First-principles data

Crystal, Case, Theory, Remark, Bader charge of the reacting W atom at the transition state [e], Bader charge of the reacting C atom at the transition state [e], Bader charge of the reacting H atom at the transition state [e]
clean (110) surface of tungsten, "reaction Hf(OtBu)4 → C16H35HfO4* + H* (by C-H scission; Hf(OtBu)4 = tetrakis(tert-butoxo)hafnium) at a full inhibitor layer of pyridine (bound by pyridine → C5H4N* + ½ H2; 4.7 per nm²), less one molecule per cell,, 1.48 nm² supercell", r2SCAN+rVV10, "the inhibitors move aside, over an unknown barrier", 0.28, -0.25, -0.19